{"compound": "substitutional fluorine impurity (F_O) in amorphous In-Ga-Zn-O of composition In:Ga:Zn = 3:1:1", "system": "charge +1, as a fluoride ion, with F bonded to Ga at 2.20 Å, In at 2.31 Å, In at 2.48 Å, In at 2.49 Å", "method": "DFT (r2SCAN)", "remark": "a learned potential made the glass", "highest harmonic frequency from a partial Hessian of the defect atoms only [cm-1]": 298, "net Bader charge of that fluorine atom [e]": -0.82}
{"compound": "interstitial F in amorphous Ga-Zn-O with an Ga/Zn atomic ratio of 5/1", "system": "charge state -1, fluoride ion, bond lengths F–Ga 1.96 Å and F–Zn 2.04 Å", "method": "DFT (r2SCAN)", "remark": "a learned potential made the glass", "highest harmonic frequency from a partial Hessian of the defect atoms only [cm-1]": 395, "net Bader charge of that fluorine atom [e]": -0.80}
{"compound": "substitutional fluorine impurity (F_O) in amorphous In-Ga-Zn-O of composition In:Ga:Zn = 3:2:1", "system": "charge state +1, fluoride ion, F–In bond lengths 2.19, 2.31 and 2.41 Å", "method": "DFT (r2SCAN)", "remark": "a learned potential made the glass", "highest harmonic frequency from a partial Hessian of the defect atoms only [cm-1]": 321, "net Bader charge of that fluorine atom [e]": -0.79}
{"compound": "Cl on O's site in amorphous In-Ga-Zn oxide (In:Ga:Zn = 1:2:1)", "system": "charge +1, as a chloride ion, with Cl bonded to Ga at 2.27 Å, Zn at 2.32 Å", "method": "DFT (r2SCAN)", "remark": "a learned potential made the glass", "highest harmonic frequency from a partial Hessian of the defect atoms only [cm-1]": 283, "net Bader charge of that chlorine atom [e]": -0.64}